DFT results

| Crystal | Symmetry | Method | Hole effective mass (harmonic mean over directions) [m0] |
|---|---|---|---|
| BaSrF2Cl2 | Imma | r2SCAN | 1.684 |